DFT results

| Crystal | Symmetry | Method | Single-crystal elastic constant C44 [GPa] | ν_VRH | Longitudinal sound velocity vl (polycrystalline) [km s⁻¹] | Polycrystalline transverse sound velocity [km s⁻¹] | θD from the mean sound velocity [K] |
|---|---|---|---|---|---|---|---|
| Al₂GeS | I-42d | PET-OMat-S (machine-learned potential) | 42.93 | 0.265 | 6.002 | 3.392 | 398.6 |